First-principles data

[r²SCAN+rVV10] Y8CAs3Te3 [R-3m]: Re(ε) at 633 nm = 5.5, imaginary part of the dielectric function at 633 nm = 4.4
[r2SCAN] ScCoGa5 [P4/mmm]: density of states at the Fermi level = 0.29 per eV per atom
[HSE06] Rb3Bi2InS6 [C2/m]: calculated electronic band gap = 2.40 eV
[r2SCAN] GaPd6Ba2Si [C2/m]: Pd–Si nearest-neighbor distance = 2.39 Å, Pd–Ga nearest-neighbor distance = 2.54 Å, Ba–Pd nearest-neighbor distance = 3.19 Å
[HSE06] IrNaK2Cl6 [I4/m]: calculated Eg^dir = 3.34 eV, calculated Eg (with SOC) = 3.15 eV, calculated smallest direct gap including spin–orbit coupling (SOC) = 3.15 eV
[r²SCAN+rVV10] BiCaBaH [P4/nmm]: Ba–H nearest-neighbor distance = 2.73 Å, Ca–Bi nearest-neighbor distance = 3.18 Å
[r2SCAN] IrPdGe2 [Pmn21]: L* value = 76, a* coordinate in CIELAB color space = -1, b* (CIELAB color) = 0.00, chroma C* = 1
[r²SCAN+U] RuCoBiSrO6 [Pc]: electron density-of-states effective mass = 2.6 m₀, effective DOS Nc (T = 300 K) = 1.1e+20 cm⁻³, spacing of the two lowest conduction bands in the spin channel of the CBM = 0.13 eV, hole effective mass = 3.8 m₀, density of states effective mass of holes = 3.8 m₀, hole effective density of states (Nv) at room temperature = 1.9e+20 cm⁻³
[r²SCAN+rVV10] C10H8ClCuN2S [P-1]: average QTAIM atomic volume of N = 11.8 Å^3, average QTAIM atomic volume of H = 6.0 Å^3, average QTAIM atomic volume of Cu = 13.2 Å^3, average QTAIM atomic volume of C = 10.7 Å^3, average QTAIM atomic volume of S = 25.5 Å^3, average QTAIM atomic volume of Cl = 30.0 Å^3
[r2SCAN] Sn8NiY4 [Pmm2]: worst-axis ρ0λ = 76.5 ×10⁻¹⁶ Ω m²
[r2SCAN] Al5Rh4Ni [P4/mmm]: volume-normalised absorption cross-section of a small spherical particle in water over 400–700 nm = 19 μm²/μm³, volume-normalised absorption cross-section of a small spherical particle in water over 700–1350 nm = 7.1 μm²/μm³
[r2SCAN] ScY2 [I4/mmm]: Fermi-level DOS projected onto Y 4d orbitals (per eV per Y atom) = 0.80, Fermi-level DOS projected onto Sc 3d orbitals (per eV per Sc atom) = 1.02
[r2SCAN] GaZn2PdSr [Imm2]: ε″ (interband, 3 eV) = 5.8, ε″ (interband, 5 eV) = 5.4
[r²SCAN+U] LiMnO5P [P-1]: first-order pressure coefficient of the electronic gap = 54.0 meV/GPa, calculated V(dE_g/dV) = -6.23 eV, calculated derivative of the smallest direct gap with respect to ln V = -6.55 eV, logarithmic volume derivative of the magnetic moment = 0.29, incompressibility K = 115 GPa
[r²SCAN+U] TaMnBa2O6 [Pnma]: E_hull = 3 meV atom⁻¹, ρ = 7.49 g/cm^3, DFT+SOC formation energy = -3.073 eV/atom
[r2SCAN] Ba2Ag5Al5 [Pmmm]: volume-normalised absorption cross-section of a small spherical particle in water over 400–700 nm = 18 μm²/μm³, volume-normalised absorption cross-section of a small spherical particle in water over 700–1350 nm = 5.8 μm²/μm³